DFT results

crystal, space group, case, method, remark, result
Li2Mg2BiAs, P-4m2, -, r²SCAN, -, Hill-averaged shear modulus G_H 31.59 GPa; Young's modulus E in the Hill approximation 75.62 GPa; mixing energy relative to LiMgAs and LiMgBi in the F4̄3m structure 31.80 meV/atom; Voigt-Reuss-Hill Poisson ratio ν_VRH 0.197; longitudinal sound speed in the polycrystalline material 4.451 km s⁻¹; isotropic aggregate V_S 2.735 km s⁻¹
PH₄I, P4/nmm, "atomically thin sheet, 1-layer-thick film", rVV10, -, ionization potential 6.17 eV
L12 UIn₃, -, "Al-on-In substitution (Al(In)), 1 out of 24", r²SCAN, doubtful: it includes the strain energy of another functional's geometry, substitutional energy 0.22 eV
ThFe₂Ge₂, I4/mmm, "neutral vacant Th site (Vac(Th)), periodic cell with 25 atoms", SG4, -, average DOS within approximately ±0.4 eV of the Fermi level 0.969 states/eV per atom